| Formula | System | Theory | Remark | Harmonic wavenumber [cm⁻¹] | Harmonic wavenumber ν̃ of the deuterated analogue (D instead of H) [cm⁻¹] |
|---|---|---|---|---|---|
| amorphous SiO$_{2}$ slab bearing 4.1 OH per square nanometer of surface | band of the symmetric N-C stretch of CH3 bonded to N (one mode per cell) at the reacting site after the step O-H* + SiMe3(NMe2) → O-SiMe2(NMe2)* + CH4, 1.5 nm² supercell | r2SCAN+rVV10 | such values missed their lab check in r2SCAN+rVV10; one small patch, and a learned potential made the glass; noisy force constants; the product may have lower forms | 953 | 828 |